Simulation summary

We ran DFT (LDA) on Sc3BiSe4S2 (#11) (remark: doubtful: it includes the strain energy of another functional's geometry) and found that its ΔH_mix relative to Sc3BiS6 (P21/m) and Sc3BiSe6 (P21/m) is 9.100 meV per atom.